Within optB86b-vdW on r2SCAN geometries, Ru migration by the vacancy mechanism in Ag (space group Fm-3m) (on Ag's site, paired with a vacancy of Ag) is found to have a magnetic moment of Ru (in the lowest state) of 0 μB.